Computed values

An ordered monolayer of the carboxylic acid C12H24O2 (R-COOH → RCOO* + ½ H2, R = undecyl) on bare Al(111) was studied in r2SCAN+rVV10 on rev-vdW-DF2 geometries (remark: not checked against measurements; a thicker slab binds a little more weakly; a small difference, which magnifies errors), where its differential reaction energy per molecule from 3.63 to 4.15 molecules/nm² (negative = favorable) equals -2.7 eV and its differential reaction energy per molecule from 4.15 to 4.84 molecules/nm² (negative = favorable) equals -2.8 eV.
An ordered monolayer of the phosphonic acid C4H11O3P (R-PO(OH)2 → RPO3H* + ½ H2, R = butyl) on bare Rh(111) substrate was studied in BEEF-vdW on rev-vdW-DF2 geometries (remark: not checked against measurements; a small difference, which magnifies errors), where its differential reaction energy per molecule from 3.22 to 4.02 molecules/nm² (negative = favorable) equals -0.7 eV and its differential reaction energy per molecule from 4.02 to 4.60 molecules/nm² (negative = favorable) equals -1.5 eV.
An ordered monolayer of the thiol C7H8S (R-SH → RS* + ½ H2, R = benzyl) on bare Mo(110) was studied in optB88-vdW on rev-vdW-DF2 geometries (remark: not checked against measurements; a small difference, which magnifies errors), where its differential reaction energy per molecule from 3.58 to 4.09 molecules/nm² (negative = favorable) equals -2.7 eV and its differential reaction energy per molecule from 4.09 to 4.77 molecules/nm² (negative = favorable) equals -2.2 eV.
An ordered monolayer of the amine C18H39N (R-NH2 → RNH2*, R = octadecyl) on bare Ru(0001) substrate was studied in optB88-vdW on rev-vdW-DF2 geometries (remark: not checked against measurements; a small difference, which magnifies errors), where its differential reaction energy per molecule from 3.97 to 4.54 molecules/nm² (negative = favorable) equals -2.0 eV and its differential reaction energy per molecule from 4.54 to 5.29 molecules/nm² (negative = favorable) equals -2.4 eV.
An ordered monolayer of the sulfonic acid C12H26O3S (R-SO3H → RSO3* + H*, R = dodecyl, H* on a surface anion) on pristine (10-10) face of GaN was studied in rev-vdW-DF2 (remark: not checked against measurements; a small difference, which magnifies errors), where its differential reaction energy per molecule from 2.43 to 3.04 molecules/nm² (negative = favorable) equals -5.0 eV and its differential reaction energy per molecule from 3.04 to 4.06 molecules/nm² (negative = favorable) equals -3.3 eV.
Within BEEF-vdW on rev-vdW-DF2 geometries, an ordered monolayer of the carboxylic acid C7H6O2 (R-COOH → RCOO* + H*, R = phenyl, H* on a surface anion) on rutile SnO2, clean (110) surface (remark: not checked against measurements; sensitive to the slab's thickness; a small difference, which magnifies errors) is found to have a differential reaction energy per molecule from 2.33 to 3.11 molecules/nm² (negative = favorable) of -1.6 eV and a differential reaction energy per molecule from 3.11 to 4.66 molecules/nm² (negative = favorable) of -0.8 eV.
An ordered monolayer of the amine C6H7N (R-NH2 → RNH2*, R = phenyl) on bare tetragonal SrTiO3(001), TiO2-ended was studied in optB88-vdW on rev-vdW-DF2 geometries (remark: not checked against measurements; a small difference, which magnifies errors), where its differential reaction energy per molecule from 2.20 to 3.30 molecules/nm² (negative = favorable) equals -1.5 eV.
An ordered monolayer of the carboxylic acid C12H22O2 (R-COOH → RCOO* + H*, R = undec-10-enyl, H* on a surface anion) on clean wz-ZnO(10-10) surface was studied in optB88-vdW on rev-vdW-DF2 geometries (remark: not checked against measurements; a small difference, which magnifies errors), where its differential reaction energy per molecule from 2.98 to 3.98 molecules/nm² (negative = favorable) equals -2.6 eV and its differential reaction energy per molecule from 3.98 to 4.47 molecules/nm² (negative = favorable) equals -2.5 eV.
Within optB88-vdW on rev-vdW-DF2 geometries, an ordered monolayer of the silanetriol C12H28O3Si (O-H* + R-Si(OH)3 → O-Si(OH)2R* + H2O, R = dodecyl) on Si(111), with one OH on each top Si atom (remark: not checked against measurements; the silanes aren't cross-linked; a small difference, which magnifies errors) is found to have a differential reaction energy per molecule from 3.13 to 3.91 molecules/nm² (negative = favorable) of -1.9 eV.
Within r2SCAN+rVV10 on rev-vdW-DF2 geometries, an ordered monolayer of the phosphonic acid C10H6F17O3P (R-PO(OH)2 → RPO3H* + H*, R = 1H,1H,2H,2H-perfluorodecyl, H* on a surface anion) on rutile GeO2, clean (110) surface (remark: not checked against measurements; sensitive to the slab's thickness; a small difference, which magnifies errors; at one density or more, a proton has passed between the heads, so the equation gives their average form) is found to have a differential reaction energy per molecule from 2.80 to 3.74 molecules/nm² (negative = favorable) of -2.3 eV.
An ordered monolayer of the alkyne C20H38 (R-C≡CH → RCC* + ½ H2, R = octadecyl) on bare Ag(111) substrate was studied in BEEF-vdW on rev-vdW-DF2 geometries (remark: not checked against measurements; a small difference, which magnifies errors), where its differential reaction energy per molecule from 3.97 to 4.63 molecules/nm² (negative = favorable) equals -1.0 eV and its differential reaction energy per molecule from 4.63 to 5.56 molecules/nm² (negative = favorable) equals -0.8 eV.
An ordered monolayer of the phosphonic acid C4H11O3P (R-PO(OH)2 → RPO3H* + H*, R = butyl, H* on a surface anion) on clean (001) surface of monoclinic ZrO2 was studied in BEEF-vdW on rev-vdW-DF2 geometries (remark: not checked against measurements; the surface may rebuild to a lower form; a small difference, which magnifies errors; at one density or more, protons moved, so the layer isn't quite the equation's product; at one density or more, includes a rearrangement of the surface), where its differential reaction energy per molecule from 2.48 to 3.73 molecules/nm² (negative = favorable) equals -2.0 eV.
An ordered monolayer of the thiol C7H8S (R-SH → RS* + H*, R = benzyl, H* on a surface anion) on rutile TiO2, clean (110) surface was studied in BEEF-vdW on rev-vdW-DF2 geometries (remark: not checked against measurements; sensitive to the slab's thickness; a small difference, which magnifies errors; at one density or more, protons moved, so the layer isn't quite the equation's product), where its differential reaction energy per molecule from 2.61 to 3.49 molecules/nm² (negative = favorable) equals -1.3 eV.